Calculated properties

According to r²SCAN, orthorhombic MgRuB (space group #70) has a r2SCAN full-QHA average linear CTE at 300 K of 7.0 ppm/K and an absolute ratio of negative- to positive-Grüneisen mode contributions to thermal expansion at 300 K, calculated with r²SCAN of 0.0 %.
According to r²SCAN, monoclinic CsAg3Re4O16 (space group #5) has a magnetic moment of 0.00 μB/atom.